Crystal & Space group & Theory & Result \\
\hline
SrHgAl & Imm2 & DFT-r2SCAN & plasma frequency 3.54 eV; rms Fermi velocity 5.53 ×10⁵ m/s; resistivity times mean free path 24.0 ×10⁻¹⁶ Ω m²; lowest plasma frequency 3.28 eV; highest plasma frequency 3.89 eV; resistivity times mean free path along best axis 20.6 ×10⁻¹⁶ Ω m² \\
C$_{16}$H$_{13}$NO$_5$ & P$\bar{1}$ & r²SCAN+rVV10 & volume 9.2 Å³/atom \\